La on Ru's site in amorphous Ru70Ta30, mean over sites by RPBE on r2SCAN geometries (remark: the same calculation in r2SCAN missed its lab check; a learned potential made the glass; some hops differ from the host atom's; only 1 site gave a value; sites were chosen for an easy hop of the host's atom) => activation energy offset from ruthenium self-diffusion by vacancy hopping (migration energy difference minus vacancy binding energy) -2.76 eV
Hf on Ru's site in amorphous Ru50Zr50, mean over sites by RPBE on r2SCAN geometries (remark: the same calculation in r2SCAN missed its lab check; a learned potential made the glass; some hops differ from the host atom's; only 2 sites gave a value; sites were chosen for an easy hop of the host's atom) => activation energy offset from ruthenium self-diffusion by vacancy hopping (migration energy difference minus vacancy binding energy) 0.09 eV
Pt atom occupying an Ru site in amorphous Ru$_{50}$Ti$_{50}$, site average by PBEsol on r2SCAN geometries (remark: the same calculation in r2SCAN missed its lab check; a learned potential made the glass; sites were chosen for an easy hop of the host's atom) => activation energy offset from ruthenium self-diffusion by vacancy hopping (migration energy difference minus vacancy binding energy) -0.30 eV